{"compound": "SiC", "space_group": "F-43m", "system": "Fe on Si's site at the Si core of the Lomer edge dislocation, Burgers vector 1/2⟨110⟩, line along ⟨110⟩, glide plane (001), core structure: 5/7 ring, one defect per 12.3 Å of line", "method": "r²SCAN", "remark": "the crystal between the cell's cores is strongly sheared", "dNN(Fe) at the dislocation core, q = -1 [Å]": 2.04, "Loewdin partial charge of the iron atom at the dislocation core, for overall defect charge -1 [e]": 1.37, "Hirshfeld-projected atomic moment of iron at the dislocation core for defect charge -1 [μ_B]": 3.77, "lowest-energy site to core center distance (q = -1) [Å]": 1.9, "excess Voronoi volume of its most stable site in the clean dislocation core, for charge state -1 [%]": 14.5}